DFT results

crystal; space group; theory; result
Sr2In7Si; P-4m2; r2SCAN; "PDOS(EF) of strontium 4d orbitals per eV per atom of Sr 0.13; PDOS(EF) of indium 5s orbitals per eV per atom of In 0.038; PDOS(EF) of indium 5p orbitals per eV per atom of In 0.17; PDOS(EF) of silicon 3p orbitals per eV per atom of Si 0.26"
BaSrSi2; Amm2; r2SCAN; "PDOS(EF) of barium 5d orbitals per eV per atom of Ba 0.43; PDOS(EF) of strontium 4d orbitals per eV per atom of Sr 0.26; PDOS(EF) of silicon 3p orbitals per eV per atom of Si 0.12"
C14 Laves phase MgZn2; -; r2SCAN; PDOS(EF) of zinc 3d orbitals per eV per atom of Zn 0.005
CaPtP; Pmc21; r2SCAN; "PDOS(EF) of calcium 3d orbitals per eV per atom of Ca 0.051; PDOS(EF) of platinum 5d orbitals per eV per atom of Pt 0.028; PDOS(EF) of phosphorus 3p orbitals per eV per atom of P 0.034"
Zr5AlSb3; P63/mcm, No. 193; r2SCAN; "PDOS(EF) of zirconium 4d orbitals per eV per atom of Zr 0.68; PDOS(EF) of aluminum 3p orbitals per eV per atom of Al 0.15; PDOS(EF) of antimony 5s orbitals per eV per atom of Sb 0.011; PDOS(EF) of antimony 5p orbitals per eV per atom of Sb 0.096"
Sc4GaSe2S; P2/m, No. 10; r2SCAN; "PDOS(EF) of scandium 3d orbitals per eV per atom of Sc 0.64; PDOS(EF) of gallium 4s orbitals per eV per atom of Ga 0.003; PDOS(EF) of gallium 4p orbitals per eV per atom of Ga 0.32; PDOS(EF) of selenium 4p orbitals per eV per atom of Se 0.067; PDOS(EF) of sulfur 3p orbitals per eV per atom of S 0.041"
SrMg3In2; C2/m, No. 12; r2SCAN; "PDOS(EF) of strontium 4d orbitals per eV per atom of Sr 0.40; PDOS(EF) of indium 5s orbitals per eV per atom of In 0.029; PDOS(EF) of indium 5p orbitals per eV per atom of In 0.69"
ScPtAl2; Cmcm, No. 63; r2SCAN; "PDOS(EF) of scandium 3d orbitals per eV per atom of Sc 0.68; PDOS(EF) of platinum 5d orbitals per eV per atom of Pt 0.13; PDOS(EF) of aluminum 3p orbitals per eV per atom of Al 0.25"
Y6C2S; C2/m, No. 12; r2SCAN; "PDOS(EF) of yttrium 4d orbitals per eV per atom of Y 0.72; PDOS(EF) of carbon 2p orbitals per eV per atom of C 0.070; PDOS(EF) of sulfur 3p orbitals per eV per atom of S 0.034"
Sc3ZnAl; Cmcm, No. 63; r2SCAN; "PDOS(EF) of scandium 3d orbitals per eV per atom of Sc 0.81; PDOS(EF) of zinc 3d orbitals per eV per atom of Zn 0.017; PDOS(EF) of aluminum 3p orbitals per eV per atom of Al 0.15"
Ba4Al3Si5; P-6m2, No. 187; r2SCAN; "PDOS(EF) of barium 5d orbitals per eV per atom of Ba 0.66; PDOS(EF) of aluminum 3p orbitals per eV per atom of Al 0.31; PDOS(EF) of silicon 3p orbitals per eV per atom of Si 0.22"
Pt7InAs2; I4/mmm; r2SCAN; "PDOS(EF) of platinum 5d orbitals per eV per atom of Pt 0.24; PDOS(EF) of indium 5s orbitals per eV per atom of In 0.094; PDOS(EF) of indium 5p orbitals per eV per atom of In 0.13; PDOS(EF) of arsenic 4s orbitals per eV per atom of As 0.047; PDOS(EF) of arsenic 4p orbitals per eV per atom of As 0.22"
La4C2N5; C2/m, No. 12; r2SCAN; "PDOS(EF) of lanthanum 5d orbitals per eV per atom of La 0.48; PDOS(EF) of lanthanum 4f orbitals per eV per atom of La 0.079; PDOS(EF) of carbon 2p orbitals per eV per atom of C 0.063; PDOS(EF) of nitrogen 2p orbitals per eV per atom of N 0.048"
Li2AuSn2; I41/amd, No. 141; r2SCAN; "PDOS(EF) of gold 5d orbitals per eV per atom of Au 0.095; PDOS(EF) of tin 5s orbitals per eV per atom of Sn 0.040; PDOS(EF) of tin 5p orbitals per eV per atom of Sn 0.49"
La3Al3Ge2; Cmcm, No. 63; r2SCAN; "PDOS(EF) of lanthanum 5d orbitals per eV per atom of La 0.91; PDOS(EF) of lanthanum 4f orbitals per eV per atom of La 0.089; PDOS(EF) of aluminum 3p orbitals per eV per atom of Al 0.28; PDOS(EF) of germanium 4s orbitals per eV per atom of Ge 0.032; PDOS(EF) of germanium 4p orbitals per eV per atom of Ge 0.16"
La2Rh4InSb3; P-4m2, No. 115; r2SCAN; PDOS(EF) of antimony 5p orbitals per eV per atom of Sb 0.32
CsH2Te; Cmcm; r2SCAN+rVV10; "PDOS(EF) of hydrogen 1s orbitals per eV per atom of H 0.006; PDOS(EF) of tellurium 5s orbitals per eV per atom of Te 0.024; PDOS(EF) of tellurium 5p orbitals per eV per atom of Te 0.29"
V4Mo3Pt; P4/mmm; r2SCAN; "PDOS(EF) of vanadium 3d orbitals per eV per atom of V 0.74; PDOS(EF) of molybdenum 4d orbitals per eV per atom of Mo 0.38; PDOS(EF) of platinum 5d orbitals per eV per atom of Pt 0.44"
TiCoGe; P-62m; r2SCAN; "PDOS(EF) of titanium 3d orbitals per eV per atom of Ti 0.38; PDOS(EF) of cobalt 3d orbitals per eV per atom of Co 0.35; PDOS(EF) of germanium 4s orbitals per eV per atom of Ge 0.008; PDOS(EF) of germanium 4p orbitals per eV per atom of Ge 0.099"
PdPtSe4; C2/m, No. 12; r2SCAN+rVV10; "PDOS(EF) of palladium 4d orbitals per eV per atom of Pd 0.38; PDOS(EF) of platinum 5d orbitals per eV per atom of Pt 0.15; PDOS(EF) of selenium 4p orbitals per eV per atom of Se 0.31"
Cu11Ga9; C2/m, No. 12; r2SCAN; "PDOS(EF) of copper 3d orbitals per eV per atom of Cu 0.083; PDOS(EF) of gallium 4s orbitals per eV per atom of Ga 0.076; PDOS(EF) of gallium 4p orbitals per eV per atom of Ga 0.28"
La2Zr3Zn2; R3m, No. 160; r2SCAN; "PDOS(EF) of lanthanum 5d orbitals per eV per atom of La 0.66; PDOS(EF) of lanthanum 4f orbitals per eV per atom of La 0.088; PDOS(EF) of zirconium 4d orbitals per eV per atom of Zr 0.76; PDOS(EF) of zinc 3d orbitals per eV per atom of Zn 0.012"
CsAgCl3; I4/mmm, No. 139; r2SCAN+rVV10; "PDOS(EF) of silver 4d orbitals per eV per atom of Ag 0.31; PDOS(EF) of chlorine 3p orbitals per eV per atom of Cl 0.19"
Y2CoB6; Pbam, No. 55; r2SCAN; "PDOS(EF) of yttrium 4d orbitals per eV per atom of Y 0.25; PDOS(EF) of cobalt 3d orbitals per eV per atom of Co 0.50; PDOS(EF) of boron 2p orbitals per eV per atom of B 0.12"